Computed values

formula  symmetry  case  theory  remark  result
AgNaIn2Se4  I-42m  -  OFR2  doubtful  directional harmonic mean hole mass ⟨1/mh*⟩⁻¹ 0.340 mₑ
C3H12GaN  R3m  under an applied pressure of 4 GPa  LDA  doubtful  directional harmonic mean hole mass ⟨1/mh*⟩⁻¹ 0.945 mₑ
SnPtS4  P3m1  biaxial ε∥ = -1%, (0001) plane  rev-vdW-DF2  -  directional harmonic mean hole mass ⟨1/mh*⟩⁻¹ 1.155 mₑ; strain-induced change in total energy 2.403 meV atom⁻¹; average in-plane stress (tensile positive) -1.781 GPa
As2S3  Pnma  same cell size and shape as Sb2S3  r2SCAN+D3(BJ)  -  directional harmonic mean hole mass ⟨1/mh*⟩⁻¹ 1.303 mₑ
Lu2C2N4O  C2/c  -  r2SCAN  doubtful  directional harmonic mean hole mass ⟨1/mh*⟩⁻¹ 1.546 mₑ
CdBe7S5Se3  P3m1  -  PBEsol  -  directional harmonic mean hole mass ⟨1/mh*⟩⁻¹ 0.664 mₑ
Ag2MgSiO4  I-4  under an applied pressure of 6 GPa  TASK  doubtful  directional harmonic mean hole mass ⟨1/mh*⟩⁻¹ 2.470 mₑ
Ga4Se3S  Cm  +2.25% shear, axes [010] and [100]  r2SCAN+D3(BJ)  -  directional harmonic mean hole mass ⟨1/mh*⟩⁻¹ 0.359 mₑ; strain-induced change in total energy 0.417 meV atom⁻¹; shear stress component 0.240 GPa
Sr2Ca2Sb2S  I4/mmm  -  rSCAN  -  directional harmonic mean hole mass ⟨1/mh*⟩⁻¹ 0.393 mₑ
C8H4N2S2  P2_1/c  -  rVV10  -  directional harmonic mean hole mass ⟨1/mh*⟩⁻¹ 2.508 mₑ
C22H18B2  P2_1/c  under an applied pressure of 4 GPa  non-SCC DFTB+LJ (tight binding)  doubtful  directional harmonic mean hole mass ⟨1/mh*⟩⁻¹ 8.178 mₑ
CsMg3CdP3  Pmm2  -  r2SCAN  -  directional harmonic mean hole mass ⟨1/mh*⟩⁻¹ 1.348 mₑ; GH 21.30 GPa; E_VRH 52.62 GPa; Voigt-Reuss-Hill Poisson ratio ν_VRH 0.235; longitudinal sound velocity vl (polycrystalline) 4.278 km/s
ZnN6  C2  at 6 GPa  vdW-DF2  doubtful  directional harmonic mean hole mass ⟨1/mh*⟩⁻¹ 1.500 mₑ
CsHI2  I4/mcm  -1.5% [100] uniaxial strain  LDA  -  directional harmonic mean hole mass ⟨1/mh*⟩⁻¹ 0.758 mₑ; strain-induced change in total energy 0.343 meV atom⁻¹; stress along the uniaxial loading direction (positive for tension) -0.189 GPa
TiPtO4  C2/m  -  r2SCAN+D3(BJ)  -  directional harmonic mean hole mass ⟨1/mh*⟩⁻¹ 1.750 mₑ; median optical excitation energy 5.772 eV; ΔE (vs. Imm2 phase) 175.0 meV atom⁻¹
Pb4SSe2Te  Cccm  -  r2SCAN  doubtful  directional harmonic mean hole mass ⟨1/mh*⟩⁻¹ 0.125 mₑ
Ga3AlBP5  R3m  -  LDA  -  directional harmonic mean hole mass ⟨1/mh*⟩⁻¹ 0.246 mₑ
ScLuAl2O6  P-3m1  -  PBEsol  -  directional harmonic mean hole mass ⟨1/mh*⟩⁻¹ 1.125 mₑ; GH 98.83 GPa; E_VRH 254.5 GPa; elastic constant C11 304.1 GPa; elastic constant C12 136.8 GPa
Ar  Fm-3m  under an applied pressure of 4 GPa  HSE06+D3  doubtful  directional harmonic mean hole mass ⟨1/mh*⟩⁻¹ 1.643 mₑ
Ca3SbBrCl2  P4/mmm  -  LDA  -  directional harmonic mean hole mass ⟨1/mh*⟩⁻¹ 0.337 mₑ
LaBiIn2O6  P-6m2  -  PBEsol  -  directional harmonic mean hole mass ⟨1/mh*⟩⁻¹ 1.943 mₑ
SrTiF6  R-3m  -  r2SCAN  -  directional harmonic mean hole mass ⟨1/mh*⟩⁻¹ 2.795 mₑ
Li8SnPbO8  Amm2  -  PBEsol  -  directional harmonic mean hole mass ⟨1/mh*⟩⁻¹ 1.489 mₑ
CuCN  R3m  -  r2SCAN+D3(BJ)  -  directional harmonic mean hole mass ⟨1/mh*⟩⁻¹ 2.173 mₑ; elastic constant C11 19.21 GPa; elastic constant C12 8.47 GPa; elastic constant C13 14.87 GPa; elastic constant C33 648.5 GPa